First-principles data

compound; symmetry; functional; result
C1 Mn2 Zn1; P6_3/mmc; r2SCAN; "C11 286 GPa; C12 73.4 GPa; C13 70.6 GPa; C33 266 GPa; C44 89.3 GPa"
TaNb3Mo4; Pmmm; r2SCAN; "number of 5d electrons per tantalum atom in filled states 3.9; DOS-weighted average of E − EF over occupied Ta 5d states -2.10 eV; number of 4d electrons per niobium atom in filled states 4.2; DOS-weighted average of E − EF over occupied Nb 4d states -2.09 eV; number of 4d electrons per molybdenum atom in filled states 5.3; DOS-weighted average of E − EF over occupied Mo 4d states -2.00 eV"